- 4H-SiC (P63mc), Ga on Si's site next to S on C's site: r2SCAN meta-GGA minimum computed energy of the pair at 3.61 Å relative to the pair at its shortest separation (total charge +1) 0.54 eV
- diamond cubic silicon (#227), substitutional boron complexed with substitutional tellurium: r2SCAN meta-GGA minimum computed energy of the pair at 3.85 Å relative to the pair at its shortest separation (total charge +1) 0.16 eV, minimum computed energy of the pair at 4.52 Å relative to the pair at its shortest separation (total charge +1) 0.33 eV, minimum computed energy of the pair at 5.45 Å relative to the pair at its shortest separation (total charge +1) 0.38 eV
- hexagonal La2O3 (P-3m1), N on O's site next to N on O's site: r2SCAN meta-GGA (remark: a level of N_O–N_O may be missing) minimum computed energy of the pair at 3.94 Å relative to the pair at its shortest separation (total charge -2) -0.02 eV, minimum computed energy of the pair at 4.89 Å relative to the pair at its shortest separation (total charge -2) -0.06 eV
- wurtzite AlN (P63mc), O on N's site next to S on N's site: r2SCAN meta-GGA minimum computed energy of the pair at 4.37 Å relative to the pair at its shortest separation (total charge +2) -0.11 eV
- monoclinic ZrO2 (P21/c), Mg on Zr's site next to Y on Zr's site: r2SCAN meta-GGA minimum computed energy of the pair at 4.56 Å relative to the pair at its shortest separation (total charge -3) -0.03 eV
- rutile germanium dioxide (#136), fluorine atom occupying an oxygen lattice site complexed with a nitrogen atom occupying an oxygen lattice site: r2SCAN meta-GGA minimum computed energy of the pair at 3.76 Å relative to the pair at its shortest separation (total charge 0) 0.31 eV, minimum computed energy of the pair at 3.82 Å relative to the pair at its shortest separation (total charge 0) 0.23 eV, minimum computed energy of the pair at 4.3 Å relative to the pair at its shortest separation (total charge 0) 0.47 eV, minimum computed energy of the pair at 4.41 Å relative to the pair at its shortest separation (total charge 0) 0.46 eV
- ZB indium phosphide, silicon atom occupying an indium lattice site complexed with a zinc atom occupying an indium lattice site: r2SCAN meta-GGA minimum computed energy of the pair at 5.91 Å relative to the pair at its shortest separation (total charge 0) 0.05 eV
- zinc-blende gallium arsenide (#216), carbon atom occupying an arsenic lattice site complexed with a carbon atom occupying an arsenic lattice site: r2SCAN meta-GGA minimum computed energy of the pair at 5.67 Å relative to the pair at its shortest separation (total charge -2) -0.23 eV
- rutile SnO2 (P42/mnm), N on O's site next to a vacancy of O: r2SCAN meta-GGA minimum computed energy of the pair at 4.12 Å relative to the pair at its shortest separation (total charge +1) 0.68 eV, minimum computed energy of the pair at 4.13 Å relative to the pair at its shortest separation (total charge +1) 0.68 eV, minimum computed energy of the pair at 4.71 Å relative to the pair at its shortest separation (total charge +1) 0.86 eV, minimum computed energy of the pair at 4.76 Å relative to the pair at its shortest separation (total charge +1) 0.80 eV
- 2H-tungsten diselenide (#194), phosphorus atom occupying a selenium lattice site complexed with a vacant selenium site: r2SCAN meta-GGA minimum computed energy of the pair at 4.68 Å relative to the pair at its shortest separation (total charge -1) -0.07 eV, minimum computed energy of the pair at 4.93 Å relative to the pair at its shortest separation (total charge -1) 0.03 eV
- monoclinic hafnium oxide, magnesium atom occupying a hafnium lattice site complexed with a niobium atom occupying a hafnium lattice site: r2SCAN meta-GGA minimum computed energy of the pair at 4.54 Å relative to the pair at its shortest separation (total charge -1) 0.28 eV
- monoclinic gallium oxide, calcium atom occupying a gallium lattice site complexed with a nitrogen atom occupying an oxygen lattice site: r2SCAN meta-GGA minimum computed energy of the pair at 3.64 Å relative to the pair at its shortest separation (total charge -2) -0.53 eV
- molybdenite (molybdenum disulfide) (#194), chlorine atom occupying a sulfur lattice site complexed with a tungsten atom occupying a molybdenum lattice site: r2SCAN meta-GGA minimum computed energy of the pair at 3.98 Å relative to the pair at its shortest separation (total charge +1) -0.07 eV, minimum computed energy of the pair at 4.61 Å relative to the pair at its shortest separation (total charge +1) -0.05 eV, minimum computed energy of the pair at 5.08 Å relative to the pair at its shortest separation (total charge +1) -0.06 eV
- bixbyite In2O3 (Ia-3), vacancy of O next to a vacancy of O: r2SCAN meta-GGA minimum computed energy of the pair at 4.13 Å relative to the pair at its shortest separation (total charge +4) 0.48 eV, minimum computed energy of the pair at 4.33 Å relative to the pair at its shortest separation (total charge +4) 0.34 eV, minimum computed energy of the pair at 4.37 Å relative to the pair at its shortest separation (total charge +4) 0.23 eV, minimum computed energy of the pair at 4.5 Å relative to the pair at its shortest separation (total charge +4) 0.06 eV, minimum computed energy of the pair at 4.54 Å relative to the pair at its shortest separation (total charge +4) -0.07 eV, minimum computed energy of the pair at 4.64 Å relative to the pair at its shortest separation (total charge +4) -0.23 eV
- boron nitride (#216), beryllium atom occupying a boron lattice site complexed with a vacant boron site: r2SCAN meta-GGA (remark: Be_B–v_B(-4) may not be converged; Be_B–v_B can rearrange into a lower defect) minimum computed energy of the pair at 3.61 Å relative to the pair at its shortest separation (total charge -4) -0.73 eV
- rock-salt magnesium oxide, vacant oxygen site complexed with a vacant oxygen site: r2SCAN meta-GGA minimum computed energy of the pair at 4.21 Å relative to the pair at its shortest separation (total charge +4) 0.21 eV